Computed values

compound & case & functional & remark & calculated average in-gap impurity band energy relative to the VBM [eV] & calculated lowest energy of the dopant-induced band in the gap, referenced to the top of the valence band [eV] & calculated maximum energy of the in-gap impurity band (IB), referenced to E_v [eV] & fractional occupation of the impurity band in the band gap [%] & Si character of the in-gap impurity band [%] & fraction of the in-gap impurity band localized on the nearest neighbors of Si [%] \\
\hline
Si-substituted In2O3 (Ia-3, 6.25% of the In sublattice, dopant concentration 1.9×10²¹ cm⁻³) & ordered neutral dopants, site CN = 6 (O neighbors), undoped-host lattice (r2SCAN), site sym. -3, w/o SOC & LAK on r2SCAN geometries & not checked against measurements; another form is close in energy, and other methods may prefer it & 0.08 & 0.00 & 0.14 & 100 & 0.0 & 61 \\